Calculated properties

r2SCAN meta-GGA run on (101) Pd3Pt2Ag surface [P4/mmm], terminated by Pd (out of PdPt) over Pt (out of PdPt) and PdAg finished: WF = 4.97 eV
r2SCAN meta-GGA run on (110) ZrRu3C surface [Pm-3m], terminated by ZrRuC over 2 Ru finished: WF = 3.70 eV
r2SCAN meta-GGA run on Y2PdSi3 [Fmmm], (100) surface, ending in PdSi3 over 2 Y finished: WF = 5.10 eV
r2SCAN meta-GGA run on (100) ZrSb2 surface [Pnnm], terminated by Sb over Zr finished: WF = 4.25 eV
r2SCAN meta-GGA run on Ba2PdO3 [Immm], (110) surface, ending in O over Ba2PdO2 finished: WF = 4.42 eV
r2SCAN meta-GGA run on (011) CuGe2As3 surface [Imm2], terminated by Cu over As finished: WF = 4.58 eV
r2SCAN meta-GGA run on (10-10) PuNi5 surface [P6/mmm], terminated by PuNi over Ni finished: WF = 3.43 eV
r2SCAN meta-GGA run on (11-21) NdAuIn surface [P-62m], terminated by AuIn over Nd finished: WF = 3.96 eV
r2SCAN meta-GGA run on Ta2W [I4/mmm], (110) surface, ending in Ta2W over Ta2W finished: WF = 4.82 eV
r²SCAN+rVV10 run on (011) Er6CoTe2 surface [Amm2], terminated by Er over Te finished: WF = 3.11 eV
r2SCAN meta-GGA run on ullmannite-type PdSbS [P213], (110) surface, ending in S over Pd2SbS finished: WF = 5.19 eV
r2SCAN meta-GGA run on (001) Ca2PtRhO6 surface [C2/m], terminated by CaO over O finished: WF = 3.47 eV